DFT results

formula; system; functional; remark; result
Al(hfac) adsorbed on Al-terminated θ-CuAl2(001) precovered with 8.2 F per nm²; 1.83 nm² cell, hfac: hexafluoroacetylacetonate; RPBE//rev-vdW-DF2; "the same calculation in rev-vdW-DF2 missed its lab check on clean surfaces; the surface itself rearranges; may include a further rebuilding of the surface"; "ΔE_form, energy zero set by solid Al and H2O, CH4, HF and H2 gases 10.46 eV; change in adsorbate binding energy from the clean surface (positive = weakened, negative = strengthened) 0.32 eV"
HCOO adsorbed on the Ir(111) surface with 1.9 preadsorbed EtCp ligands per nm²; slab area 1.61 × 10⁻¹⁴ cm² per cell; rev-vdW-DF2; this method missed its lab check on clean surfaces; formation energy taking H2O(g), CH4(g) and H2(g) as reference states 1.18 eV
SiF3 adsorbed on the Rh (100) facet; -; optB88-vdW//rev-vdW-DF2; the same calculation in rev-vdW-DF2 missed its lab check; formation energy taking HF(g), SiH4(g) and H2(g) as reference states -5.18 eV
CHN(CH)CHCHN adsorbed on the Co/Si-terminated CoSi2(110) surface; -; r2SCAN+rVV10//rev-vdW-DF2; the same calculation in rev-vdW-DF2 missed its lab check; formation energy taking CH4(g), NH3(g) and H2(g) as reference states 5.96 eV
interstitial O in amorphous In-Zn-O with an In/Zn atomic ratio of 2/1; at a site where it rests at charge 0 as a peroxide ion, with O bonded to In at 2.16 Å, In at 2.36 Å, In at 2.43 Å, In at 2.57 Å, and O bonded to In at 2.20 Å, In at 2.31 Å, Fermi level at the conduction band minimum, against ½O2; HSE06 hybrid DFT; "a learned potential made the glass; not checked against measurements, and a related check on crystals missed; one site in one model"; formation energy in charge state -2 -0.25 eV
C substituting for Hf near the a-HfO2/a-InGaZn4O7 interface; 1.2 Å into the amorphous HfO2 from interface 1, at a site bonded to 5 O, Fermi level at the VBM of amorphous InGaZn4O7, against graphite and hcp Hf; HSE06 hybrid DFT; "one site in one model; includes a wider rearrangement of the stack; a hybrid's energy for a metal is a doubtful reference; not checked against measurements"; "defect formation energy in charge state +2 3.44 eV; defect formation energy in charge state +1 5.72 eV"
CH3-precovered Ru(0001) (5.9 CH3 per nm²) with adsorbed CH2OH; slab area 1.02 × 10⁻¹⁴ cm² per cell; rev-vdW-DF2; this method missed its lab check on clean surfaces; "formation energy taking CH4(g), H2O(g) and H2(g) as reference states 0.98 eV; change in adsorbate binding energy from the clean surface (positive = weakened, negative = strengthened) 0.20 eV"
N on O's site near the interface of SiO2 on Si3N4; 5.2 Å into the amorphous SiO2 from interface 2, at a site bonded to 2 Si, Fermi level at the VBM of amorphous Si3N4, against N2 molecules and O2 molecules; r2SCAN meta-GGA; "one site in one model; not converged with the cell's size; not checked against measurements"; defect formation energy in charge state -1 5.41 eV